Compound & Symmetry & Case & Theory & Surface energy [J/m²] \\
\hline
CoAl$_6$ & Immm & (110) facet, 11.3 Å film & MEAM (force field) & 0.81 \\